binary-encounter-Bethe (BEB) theory on Hartree-Fock orbitals with an ωB97M-V threshold run on gaseous W(CO)4, name: tetracarbonyltungsten (remark: not checked against measurements; Hartree-Fock's electronic state may differ from DFT's) finished: peak value of the total electron ionisation cross-section Q_ion = 16.3 Å², electron energy at the peak of the ionisation cross section = 84 eV
binary-encounter-Bethe (BEB) theory on Hartree-Fock orbitals with an ωB97M-V threshold run on gaseous CuCp(C2Me2), name: (2-butyne)(cyclopentadienyl)copper (remark: not checked against measurements; Hartree-Fock's electronic state may differ from DFT's) finished: peak value of the total electron ionisation cross-section Q_ion = 22.3 Å², electron energy at the peak of the ionisation cross section = 84 eV
binary-encounter-Bethe (BEB) theory on Hartree-Fock orbitals with an ωB97M-V threshold run on gaseous PHMe2, name: dimethylphosphine (remark: not checked against measurements) finished: peak value of the total electron ionisation cross-section Q_ion = 9.95 Å², electron energy at the peak of the ionisation cross section = 68 eV
binary-encounter-Bethe (BEB) theory on Hartree-Fock orbitals with an ωB97M-V threshold run on gaseous RhFCl2, name: dichlorofluororhodium (remark: not checked against measurements; Hartree-Fock's electronic state may differ from DFT's) finished: peak value of the total electron ionisation cross-section Q_ion = 10.8 Å², electron energy at the peak of the ionisation cross section = 84 eV